First-principles data

Calculations on the Li-Li pair (Li$_\text{Ga}$–Li$_\text{i}$) in monoclinic gallium oxide (charge -1, on the Ga site with 6 O at 1.94 to 2.08 Å, atom: Li with 6 O at 1.83 to 2.37 Å and 1 Li at 2.16 Å, part of the defect) with r2SCAN ΔSCF (remark: such values missed their lab check, which had only other elements) yield a Li 1s binding energy minus that of lithium substituting for gallium in charge state -2 of 0.79 eV, an initial-state contribution to the Li 1s core-level shift relative to substitutional Li on the Ga site in charge state -2 of 0.93 eV and a final-state component of the Li 1s CLS (vs. Li_Ga with q = -2) of -0.14 eV.